Simulation summary

crystal, system, theory, remark, "S (q = +1, from the q = 0 geometry)"
low quartz (silicon(IV) oxide), "Zr–Al defect pair (Zr_Si–Al_Si), spin-polarized, total moment 2 μB at charge state +1 and 1 μB at charge state 0, not the lowest-energy structure but a metastable one at charge state 0", r2SCAN, it has rearranged away from the named sites; the same atoms are lower as another defect; one vibration describes it poorly; one charge would lose its carrier to a band; from an extrapolated curve; such values missed their lab check, 36